Simulation summary

Crystal  Case  Theory  Remark  Result
hydroxylated α-Al2O3 (0001) facet with bridge-bonded OH at a surface concentration of 15.3/nm²  surface O atom (bonded to H and 2 Al, and to Si of the adsorbate; donating 2 H bonds to O; 0.1 Å above the adsorbate-free surface's top heavy atom) beside intact adsorbed SiH2, 0.73 nm⁻² coverage  r²SCAN+rVV10  -  O–H bond length 0.99 Å; distance from O to its nearest bonded Al neighbour 1.90 Å; maximum O–Al bond length 2.15 Å; surface–adsorbate O–Si bond length 1.87 Å; shortest donated H···O hydrogen-bond length 1.91 Å
α-cristobalite SiO2(101) with 4.9 Q³ silanols/nm²  O atom (in C2HO3Ru; bonded to H and Ru; accepting an H bond from O) of the adsorbed product of the step O-Ru(C5H5)(CO)2* + H2O → O-Ru(OH)(CO)2* + CpH (earlier: RuCpEt(CO)2 binds at O-H and loses Et as C2H6), 0.61 nm⁻² coverage  r²SCAN+rVV10  the product may have lower forms  O–H bond length 0.96 Å; O–Ru bond length 2.04 Å; H···A hydrogen-bond length (accepted from O) 1.50 Å; height above the topmost non-hydrogen atom of the adsorbate-free surface 1.4 Å
(OH + H)/Si(100)-(2×1) (one pair per dimer, all OH on one side of the row)  surface O atom (bonded to H and Si, and to In of the adsorbate; donating an H bond to O; level with the adsorbate-free surface's top heavy atom) beside intact adsorbed InMe3, 0.85 nm⁻² coverage  r²SCAN+rVV10  -  O–H bond length 0.97 Å; O–Si bond length 1.69 Å; surface–adsorbate O–In bond length 2.36 Å; H-bond distance between its own H and the accepting O atom 2.10 Å
hydroxylated (-111) surface of monoclinic HfO2 with 2.3 terminal and 2.3 bridging OH groups per nm²  O atom (bonded to H and C, and to Hf of the surface; donating an H bond to O) of intact adsorbed MeOH, 0.76 nm⁻² coverage  r²SCAN+rVV10  -  O–H bond length 1.01 Å; O–C bond length 1.43 Å; O(adsorbate)-Hf(surface) bond distance 2.28 Å; H-bond distance between its own H and the accepting O atom 1.61 Å; height above the topmost non-hydrogen atom of the adsorbate-free surface 0.4 Å
O-precovered Ru(0001) (0.25 ML, hcp sites, 2×2)  O atom (bonded to H and C; donating 2 H bonds to O) of intact adsorbed acetylacetone (enol), 0.99 nm⁻² coverage  r²SCAN+rVV10  -  O–H bond length 0.98 Å; O–C bond length 1.31 Å; shortest donated H···O hydrogen-bond length 1.89 Å; height above the topmost non-hydrogen atom of the adsorbate-free surface 2.4 Å
clean (110) surface of tantalum  O atom (in OH; bonded to H, and to 3 Ta of the surface) of reacted acetic acid (split into C2H3O (on Ta) and OH (on Ta)), 0.81 nm⁻² coverage  r²SCAN+rVV10  other products may be lower  O–H bond length 0.96 Å; min. O-Ta bond length (to surface) 2.20 Å; maximum bond length r_max(O–Ta_surf) 2.28 Å; height above the topmost non-hydrogen atom of the adsorbate-free surface 1.4 Å
clean C54 TiSi2(001) surface  O atom (bonded to H and C, and to Ti of the surface) of intact adsorbed CF3COOH, 0.64 nm⁻² coverage  r²SCAN+rVV10  the thin slab distorts; the surface is metastable, as it has a lower form  O–H bond length 0.97 Å; O–C bond length 1.45 Å; O(adsorbate)-Ti(surface) bond distance 2.19 Å; height above the topmost non-hydrogen atom of the adsorbate-free surface 2.0 Å
amorphous InGaZnO4 bearing 6.9 OH groups per square nanometer  O atom (bonded to H and C, and to Ga of the surface; donating an H bond to O) of intact adsorbed MeOH, 0.86 nm⁻² coverage  r²SCAN+rVV10  one small patch, and a learned potential made the glass; the surface is metastable, as it has a lower form; at best metastable, as a reacted form is lower  O–H bond length 0.99 Å; O–C bond length 1.43 Å; O(adsorbate)-Ga(surface) bond distance 2.14 Å; H-bond distance between its own H and the accepting O atom 1.63 Å; height above the topmost non-hydrogen atom of the adsorbate-free surface -0.2 Å
clean RuAl(110) surface  O atom (bonded to H and C, and to Ru of the surface) of intact adsorbed acetic acid, 1.00 nm⁻² coverage  r²SCAN+rVV10  -  O–H bond length 0.97 Å; O–C bond length 1.44 Å; O(adsorbate)-Ru(surface) bond distance 2.25 Å; height above the topmost non-hydrogen atom of the adsorbate-free surface 2.2 Å
Ir(111) with a quarter monolayer of O adsorbed at fcc hollows in a (2×2) pattern  surface O atom (bonded to H, and to B of the adsorbate; 1.6 Å above the adsorbate-free surface's top heavy atom) beside reacted BH3 (split into B (on Ir and O), 2 × H (on Ir) and OH (with O from the slab, with no bond to the surface)), 0.98 nm⁻² coverage  r²SCAN+rVV10  other products may be lower  O–H bond length 0.96 Å; surface–adsorbate O–B bond length 1.35 Å
hydroxylated m-ZrO2(-111) surface with terminal OH, bridging OH and H2O coverages of 2.3, 2.3 and 2.3 nm⁻²  surface O atom (bonded to H and 2 Zr; donating an H bond to O; 1.0 Å below the surface's top heavy atom; one of 3 alike)  r²SCAN+rVV10  -  O–H bond length 0.97 Å; distance from O to its nearest bonded Zr neighbour 2.18 Å; maximum O–Zr bond length 2.23 Å; H-bond distance between its own H and the accepting O atom 2.14 Å
(OH + H)/Si0.5Ge0.5(100) (Si–OH and Ge–H on each dimer, alternate sides of the row)  O atom (in OH; bonded to H, and to Si of the surface) of reacted H2O2 (split into O (on Si), OH (on Si) and H2O (with OH from the slab, with no bond to the surface)), 0.82 nm⁻² coverage  r²SCAN+rVV10  one random arrangement of the alloy; other products may be lower  O–H bond length 0.96 Å; O(adsorbate)-Si(surface) bond distance 1.64 Å; height above the topmost non-hydrogen atom of the adsorbate-free surface 0.3 Å
clean (111) surface of rhodium  O atom (bonded to H, and to 3 Rh of the surface) of intact adsorbed OH, 1.01 nm⁻² coverage  r²SCAN+rVV10  -  O–H bond length 0.96 Å; min. O-Rh bond length (to surface) 2.12 Å; maximum bond length r_max(O–Rh_surf) 2.14 Å; height above the topmost non-hydrogen atom of the adsorbate-free surface 1.5 Å